According to GGA-PBE, tetragonal Fe3Pt2Pd3 (P-4m2, tetragonal) has a volumetric mass density of 12.68 g cm⁻³, an average nearest-neighbour interatomic distance of 2.707 Å, a length of lattice vector a of 3.850 Å, a c-axis lattice parameter of 7.752 Å and a mean distance between the palladium site and the 12 closest atoms of 2.732 Å.

At the GGA-PBE level, tetragonal HfZrS4 (P-4m2, tetragonal) shows a volumetric mass density of 5.338 g cm⁻³, an average nearest-neighbour interatomic distance of 2.541 Å, a length of lattice vector a of 4.395 Å, a c-axis lattice parameter of 6.408 Å and a mean distance between the sulfur site and the 2 closest atoms of 2.541 Å.

At the PBE+D3(BJ) level, trigonal W3ZrSSe7 (P3m1, trigonal) shows a volumetric mass density of 8.295 g cm⁻³, an average nearest-neighbour interatomic distance of 2.553 Å, a length of lattice vector a of 3.344 Å, a c-axis lattice parameter of 25.37 Å and a mean distance between the zirconium site and the 6 closest atoms of 2.638 Å.

At the GGA-PBE level, orthorhombic LaScAl2O6 (Imm2, orthorhombic) shows a volumetric mass density of 5.286 g cm⁻³, an average nearest-neighbour interatomic distance of 1.974 Å, a length of lattice vector a of 5.342 Å, a lattice parameter b of 7.475 Å, a c-axis lattice parameter of 5.252 Å and a mean distance between the scandium site and the 5 closest atoms of 2.173 Å.